Simulation summary

Crystal	Case	Functional	Remark	q$_{Bader}$(attacked Se) [e]	QTAIM charge of the leaving Se atom [e]	Bader charge of the molecule-derived O [e]	Partial charge (Bader) on the transferred H [e]
amorphous-phase As$_{2}$Se$_{3}$	reaction Se-Se + H2O → Se-OH + H-Se of one molecule with one Se-Se bond, at one 2.36 Å bond picked as typical, with the attacked Se bonded to 1 Se and 1 As, and the leaving Se to 1 Se and 1 As at an angle of 108° to the bond, with the molecule beside it, before it reacts	r2SCAN+rVV10	a learned potential made the glass	-0.13	-0.13	-1.26	0.60